First-principles data

Task: estimate the PBEsol ΔSCF on r²SCAN+rVV10 geometries result for a surface Ru atom (bonded to 6 Al and 4 Ru, and to 2 C and Co of the adsorbate; 0.2 Å above the adsorbate-free surface's top heavy atom) beside intact adsorbed Co(CO)3(NO) on clean RuAl(110) (coverage 1.00 per nm²) (remark: its lab check passed, but had no case like this; at best metastable, as a reacted form is lower).
Answer: core-level Ru 3d5/2 binding-energy shift (relative to the substrate's own line) 0.59 eV